First-principles data

## amorphous ternary oxide containing gallium and zinc in a mole ratio of 5 to 1, 16 O atoms (those within 4 Å of the defect) at an O vacancy with one H 2.1 Å away (charge -1; as H on metal; the missing O was bonded to 3 Ga; the metals nearest to the vacant site are Ga at 1.5 Å, Ga at 1.6 Å, Ga at 2.1 Å, Ga at 3.2 Å and Zn at 3.3 Å)
r²SCAN results
remark: not checked against measurements; a learned potential made the glass; metals trap two of the electrons; without the cell's charged background, about 0.2 eV higher per unit of positive charge
mean initial-state ΔE_B(O 1s) relative to the same atoms with no defect: -0.21 eV